DFT results

## VWGeSi3 (space group Amm2), (010) surface, 9.0 Å film
r2SCAN results
remark: doubtful: the cells may be in different spin or electronic states, so their differences needn't come from the stated change
density of states within about 0.2 eV of the Fermi energy: 0.655 states/eV per atom

## Cs2PtCl4 (space group P4/mmm), copper-for-platinum substitution, 1/4 substitution
r2SCAN results
ΔE_sub: -0.21 eV

## K2NaCrH6 (space group Fm-3m)
LDA results
largest atomic spin magnetic moment: 2.914 μ_B

## Pd3PtZnCd (space group I4/mmm)
HSE06 results
density of states within about 0.4 eV of the Fermi energy: 0.405 states/eV per atom

## RuPtNi2Al2 (space group P4mm)
r2SCAN results
density of states within about 0.2 eV of the Fermi energy: 0.836 states/eV per atom

## HfZr5GaBi2 (space group Amm2)
r2SCAN results
calculated band gap: 0.00 eV

## NaMoIn2F6 (space group P4/mmm)
HSE06 results
largest atomic spin magnetic moment: 2.587 μ_B

## hcp Ru (space group P63/mmc), (10-11) surface, 6.1 Å film
PBEsol results
work function φ: 5.02 eV
observed: Ru (hexagonal close packed, P63/mmc): work function 4.71 eV